DFT results

- Pt3Ta2Se4S4 [Pbam, orthorhombic]: r2SCAN+rVV10 magnetic moment per atom 0.00 μ_B/atom